Computed values

## hexagonal ordered W0.75Mo0.25Se2 (space group P-6m2)
PBE+D3(BJ) results
calculated widest gap near the Fermi level: 0.794 eV
calculated gap between filled and empty levels: 0.794 eV

## trigonal ordered CdSe0.5Te0.5 (space group P3m1), (11-20) face, d_slab = 11.1 Å
DFT (LDA) results
remark: doubtful: it includes the strain energy of another functional's geometry
surface energy: 0.36 J/m²

## rhombohedral ordered Rb0.5K0.5H (space group R-3m), Ba dopant on a K site, sublattice concentration 1/7
DFT (LDA) results
remark: doubtful: it includes the strain energy of another functional's geometry
substitution energy: 0.17 eV

## trigonal Ga2AlP3 (space group P3m1), neutral Al interstitial, 24-atom supercell, elemental reference states
DFT (LDA) results
remark: doubtful
formation energy: 2.89 eV

## monoclinic BiVP2Br2 (space group Pm)
PBE+D3(BJ) results
magnetic moment: 0.04 μB per atom

## monoclinic Ga6PAs5 (space group Cm), (010) face, d_slab = 6.1 Å
DFT (PBE) results
ionization energy: 5.09 eV

## trigonal PdCoNi (space group P3m1)
DFT (LDA) results
density of states within about 0.4 eV of the Fermi level: 1.239 states/eV per atom
spin polarisation near the Fermi level: -63.66 %
largest spin moment on one atom: 1.747 μB

## zinc-blende CdS (space group F-43m), neutral S vacancy, 32-atom cell, S-rich
SevenNet-l3i5 (machine-learned potential) results
formation energy: 2.93 eV

## cubic BeNi (space group Pm-3m)
SevenNet-0 (machine-learned potential) results
volume: 8.8 Å³ per atom

## tetragonal hafnia, neutral vacant O site, 24-atom simulation cell, O-rich chemical potentials
SevenNet-l3i5 (machine-learned potential) results
formation energy: 6.52 eV

## rhombohedral CdInAlO4 (space group R3m)
DFT (PBEsol) results
calculated band gap: 1.05 eV

## rhombohedral ordered In0.5Al0.5N (space group R3m), (11-20) face, d_slab = 10.0 Å
DFT (LDA) results
ionization energy: 5.51 eV

## rhombohedral ordered In0.75Ga0.25AlO3 (space group R3)
DFT (PBEsol) results
density: 5.965 g/cm³
mean distance to the nearest neighbour: 1.922 Å
lattice constant a: 5.081 Å
lattice constant c: 26.67 Å
mean distance from Ga to its 6 nearest neighbours: 2.036 Å
mean distance from In to its 6 nearest neighbours: 2.182 Å

## tetragonal BAlP2 (space group P-4m2), Hg dopant on an Al site, sublattice concentration 1/8
PBEsol+D3(BJ) results
remark: doubtful: it includes the strain energy of another functional's geometry
substitution energy: 1.79 eV

## trigonal TaGeSi (space group P3_212)
DFT (PBEsol) results
volume: 15.1 Å³ per atom

## IrPdGe (space group P4/nmm), Pb substituting for Ge, 1 in 8
DFT (PBE) results
density of states within about 0.4 eV of the Fermi level: 0.702 states/eV per atom